* Nb3Te (001) surface (P4/nmm), slab: large: RPBE RPBE-calculated nitrogen adsorption energy ΔE_N* 2.72 eV
* lithium orthothiosilicate (Cmcm): r²SCAN+rVV10 calculated bandgap energy 3.22 eV
* Sr2Zn3As2O2 (105) surface (I4/mmm): r2SCAN (remark: may be polar) γ_surf 0.88 J/m^2
* YRh4Ge6 (I-42m): r2SCAN net magnetic moment μ 0.00 Bohr magnetons per atom